## AuCuSb2 [P-3m1]
PET-OMAD-S (machine-learned potential) results
volume: 21 Å³/atom

## ordered Sn0.625Si0.25Ge0.125 [I-42m]
PBE+D3 results
density of states within about 0.4 eV of the Fermi level: 0.044 states/eV per atom

## MgSiO3 (001) surface [Pnma], 9.7 Å thick film
PBE results
electron affinity: 3.3 eV

## WC-type MoC, neutral Mo vacancy (V_Mo), Mo-rich limit, 36-atom supercell
PET-OMAD-S (machine-learned potential) results
formation energy: 5.2 eV

## NaLaO2 (001) surface [I4_1/amd], 11.4 Å thick film
HSE06@PBE results
calculated band gap: 3.3 eV

## Ti2ZnSn [Pmmm]
r2SCAN results
volume: 17 Å³/atom

## ordered Cd0.5Zn0.25Hg0.25Se [Pc]
PET-MAD-S 1.6 (machine-learned potential) results
volume: 27 Å³/atom

## Zn3SSeTe [P3m1], neutral Zn vacancy (V_Zn) (next to 4 Te), cell size N_atoms = 36
PBE results
remark: doubtful
net spin moment of the cell: 0.222 μB
largest spin moment on one atom: 0.034 μB

## ordered Zr0.5Ti0.5GeSi [F222]
PBEsol results
density of states within about 0.4 eV of the Fermi level: 0.359 states/eV per atom

## Ni2Cu [P-3m1]
LDA results
density of states within about 0.2 eV of the Fermi level: 1.429 states/eV per atom
mean Fermi velocity: 2.344 10⁵ m/s
spin polarisation near the Fermi level: -68.49 %
largest spin moment on one atom: 0.441 μB

## PtPdSi2 (001) surface [P2_1/m], 12.1 Å thick film
r2SCAN results
density of states within about 0.2 eV of the Fermi level: 0.377 states/eV per atom

## Cs4CaPbSn2Br12 [I4/mmm]
PET-OMAD-S (machine-learned potential) results
highest zone-centre vibration of the computed cell: 200.4 cm⁻¹

## HfSc5FeSb2 [Amm2]
MACE-MPA-0 (machine-learned potential) results
transverse speed of sound in a polycrystal: 2.633 km/s
elastic Debye temperature: 312.9 K

## rocksalt InN [Fm-3m], neutral In vacancy (V_In), In-rich limit, 32-atom supercell
PBEsol+D3(BJ) results
remark: doubtful: it includes the strain energy of another functional's geometry
formation energy: 4.6 eV

## ordered Ge0.5Si0.5O2 (010) surface [Pc], 15.3 Å thick film
HSE06@PBE results
calculated smallest direct gap: 3.446 eV

## TaSiC2 [P3m1], neutral Si vacancy (V_Si) (site 2 of 4), 48 atoms per supercell, pure elements as reference
PBE results
remark: doubtful: it includes the strain energy of another functional's geometry
formation energy: 6.5 eV